cubic Y2O3, bismuth substituting for yttrium, charge +1, spin 1/2, on the Y site with 6 O at a mean 2.28 Å, about S6 symmetry / HSE06 hybrid DFT (remark: this charge is never the stable one) / N↑ − N↓ summed over all Bi atoms 0.18 electrons / N↑ − N↓ summed over all O atoms 0.80 electrons / N↑ − N↓ summed over all Y atoms 0.02 electrons